DFT results

amorphous-phase InGaZnO4, Zn atom (bonded to 4 O; 3.80 Å from the defect) at an O vacancy (charge 0; the missing O was bonded to 2 Ga and 1 Zn; nearest metals Ga at 1.6 Å, Ga at 1.6 Å, Zn at 2.0 Å, Zn at 3.8 Å and In at 3.8 Å) by r2SCAN (remark: such values missed their lab check; a learned potential made the glass) → ⁶⁷Zn quadrupole coupling constant (C_Q) -24.3 MHz, electric-field-gradient (EFG) asymmetry η 0.88
amorphous In-Ga-Zn oxide (In:Ga:Zn = 1:1:4), Zn atom (bonded to 4 O at 1.86 to 2.08 Å), defect-free, quenched sample 1 by LAK on r2SCAN geometries (remark: such values missed their lab check; a learned potential made the glass) → ⁶⁷Zn quadrupole coupling constant (C_Q) -24.9 MHz
amorphous indium gallium zinc oxide with an atomic ratio of In:Ga:Zn = 5:1:6, Zn atom (bonded to 4 O; 3.61 Å from the defect) at interstitial H (charge +1; as a hydroxyl; nearest metals Zn at 2.6 Å, Ga at 2.7 Å, Zn at 2.8 Å, Zn at 2.8 Å and In at 2.9 Å) by LAK on r2SCAN geometries (remark: such values missed their lab check; a learned potential made the glass) → ⁶⁷Zn quadrupole coupling constant (C_Q) -17.1 MHz
amorphous oxide of In and Zn in the atomic ratio 1:5, Zn atom (bonded to 4 O; 3.19 Å from the defect) at interstitial H (charge -1; as H on metal; nearest metals Zn at 1.7 Å, Zn at 1.9 Å, Zn at 2.3 Å, Zn at 2.6 Å and Zn at 3.1 Å) by HSE06 on r2SCAN geometries (remark: such values missed their lab check; a learned potential made the glass; usually not the lowest form at this charge) → ⁶⁷Zn quadrupole coupling constant (C_Q) -18.0 MHz
amorphous indium gallium zinc oxide with an atomic ratio of In:Ga:Zn = 1:1:2, Zn atom (bonded to 4 O; to 5 O without the defect; 2.42 Å from the defect) at an O vacancy holding two H (charge +2; as one H on metal and a hydroxyl; the missing O was bonded to 1 In, 1 Ga and 2 Zn; nearest metals In at 2.0 Å, Zn at 2.2 Å, Zn at 2.4 Å, Ga at 2.6 Å and Zn at 3.5 Å) by HSE06 on r2SCAN geometries (remark: such values missed their lab check; a learned potential made the glass; includes a lasting rearrangement of the glass) → ⁶⁷Zn quadrupole coupling constant (C_Q) -22.2 MHz
amorphous In-Ga-Zn oxide (In:Ga:Zn = 1:3:2), Zn atom (bonded to 5 O; 3.66 Å from the defect) at an O vacancy (charge 0; the missing O was bonded to 3 Ga; nearest metals Ga at 1.4 Å, Ga at 1.6 Å, Ga at 3.3 Å, Zn at 3.3 Å and Zn at 3.3 Å) by HSE06 on r2SCAN geometries (remark: such values missed their lab check; a learned potential made the glass) → ⁶⁷Zn quadrupole coupling constant (C_Q) 14.3 MHz
amorphous In-Ga-Zn oxide (In:Ga:Zn = 1:3:6), Zn atom (bonded to 4 O; 3.46 Å from the defect) at interstitial H (charge -1; as a hydroxyl; nearest metals Zn at 2.4 Å, Ga at 2.4 Å, Zn at 2.6 Å, Ga at 2.9 Å and Zn at 3.2 Å) by HSE06 on r2SCAN geometries (remark: such values missed their lab check; a learned potential made the glass; it may ionize in a larger cell; metals trap two of the electrons, and in HSE06 such forms are almost never as stable as charge +1) → ⁶⁷Zn quadrupole coupling constant (C_Q) 14.5 MHz
amorphous oxide of In and Zn in the atomic ratio 1:1, Zn atom (bonded to 4 O; 3.17 Å from the defect) at interstitial H (charge +1; as a hydroxyl; nearest metals Zn at 2.5 Å, Zn at 2.5 Å, In at 2.8 Å, In at 2.9 Å and In at 3.1 Å) by LAK on r2SCAN geometries (remark: such values missed their lab check; a learned potential made the glass) → ⁶⁷Zn quadrupole coupling constant (C_Q) 21.8 MHz